At the PET-OMAD-S (machine-learned potential) level, the (001) surface of MoTa₄ (I4/mmm) (8.2 Å film) shows a surface energy σ of 2.95 J/m².
At the DFT-PBEsol level, the (100) surface of BaScAu (P4/nmm) (9.6 Å film) shows a surface energy σ of 0.79 J/m².
According to DFT (r2SCAN), HfPd₂Zr (Cmmm) has a computed band gap Eg of 0.00 eV.
According to hybrid DFT (HSE06), a neutral Mg_{Al} center (site 2 of 2) in Al₂FeMgRh₄ (P4/mmm) (32-atom cell) has a density of states N(E) averaged over approximately EF ± 0.4 eV of 0.185 states/eV per atom, a spin polarization near the Fermi level of -7.23 %, a net μ_spin per cell of 18.44 μB and a largest atomic spin magnetic moment of 3.679 μB.
According to DFT-PBEsol, a Ge_{Mg} center in Al₂MgO₄ (Cmcm) (1 in 6) has a substitution energy E_sub of 4.85 eV.
According to DFT (LDA), the (100) surface of CoIr₃Ru (C2/m) (9.7 Å film) has a WF of 5.36 eV.
According to vdW-DF2, HfPtSe₃Te (Cm) (remark: doubtful: it includes the strain energy of another functional's geometry) has a formation energy from the elements of -0.64 eV per atom.
According to optPBE-vdW, Ni₇Pd (R3̄m) has a computed band gap Eg of 0.00 eV.
According to DFT (r2SCAN), a neutral Fe-on-Nb antisite in NbFeNiGa (I-4m2) (32-atom cell, from the pure elements) (remark: doubtful: the cells may be in different spin or electronic states, so their differences needn't come from the stated change) has a defect formation enthalpy ΔHf of -0.02 eV.
According to DFT (r2SCAN), a Zn_{Bi} center in Bi₂O₂Se (I4/mmm) (1 in 10) has a largest atomic spin magnetic moment of 0.199 μB.
At the r²SCAN+rVV10 level, keithconnite (Pd₂₀Te₇) shows a density of states N(E) averaged over approximately EF ± 0.4 eV of 0.433 states/eV per atom.
According to rev-vdW-DF2, a P_{Ge} center (site 1 of 3) in C₅Ge₃Si₈ (Cm) (1 in 6) (remark: doubtful: it includes the strain energy of another functional's geometry) has a substitution energy E_sub of -0.72 eV.
According to DFT (LDA), the (112̄0) surface of Be₂Hf (P6/mmm) (7.5 Å film) (remark: doubtful: it includes the strain energy of another functional's geometry) has a surface energy σ of 2.81 J/m².
At the HISS level, the (100) surface of AsF₅Fr₂O (I4mm) (9.5 Å film) shows an ionization energy of 7.65 eV.
At the MACE-MPA-0 (machine-learned potential) level, the (110) surface of Nb₅S₂ (I4/mmm) (9.5 Å film) shows a surface energy σ of 1.41 J/m².
According to MVS, a neutral Hf vacancy (11-fold site) in Hf6NbSn2 (P31m) (27-atom cell) has a density of states N(E) averaged over approximately EF ± 0.4 eV of 0.632 states/eV per atom.
At the DFT-PBEsol level, a neutral Te_{In} center in Ba₂InTe₄ (P2₁/m) (28-atom cell, from the pure elements) (remark: doubtful: the k-mesh, or the interpolation on it, may be too coarse) shows a defect formation enthalpy ΔHf of 1.85 eV.
According to DFT-PBEsol, a neutral Pt vacancy (4-fold site) in Ca2Pt3CuAl4 (P-4m2) (30-atom cell) (remark: doubtful: it relaxed to a cell whose proportions differ from the given one's by over 8%) has a density of states N(E) averaged over approximately EF ± 0.4 eV of 0.460 states/eV per atom.
According to DFT-PBEsol, the (101) surface of Rh₅W₄Zn (P4/mmm) (8.2 Å film) has a density of states N(E) averaged over approximately EF ± 0.2 eV of 0.759 states/eV per atom.
At the DFT-PBEsol level, Cu₂PdY₃ (P4/mmm) shows a density of states N(E) averaged over approximately EF ± 0.2 eV of 0.734 states/eV per atom, a VRH shear modulus G of 34.64 GPa, an E_Hill of 91.34 GPa, an elastic tensor component C11 of 121.1 GPa, an elastic tensor component C12 of 71.02 GPa and an elastic tensor component C13 of 60.77 GPa.
At the PET-OMat-S (machine-learned potential) level, Al₄Cu₂Ni₃Pt (P3m1) shows a formation energy from the elements of -0.45 eV per atom.
According to r²SCAN+SOC, Ru₆TaTi₅ (Immm) has a density of states N(E) averaged over approximately EF ± 0.4 eV of 0.381 states/eV per atom.
According to PET-OMAD-S (machine-learned potential), Ir₂RuY₄ (R3̄m) has a VRH shear modulus G of 37.85 GPa, an E_Hill of 101.1 GPa, an elastic tensor component C11 of 148.9 GPa, an elastic tensor component C12 of 72.53 GPa, an elastic tensor component C13 of 85.55 GPa and an elastic tensor component C33 of 137.0 GPa.
According to r²SCAN+SOC, MoSiTi (P31m) has a density of states N(E) averaged over approximately EF ± 0.4 eV of 0.780 states/eV per atom.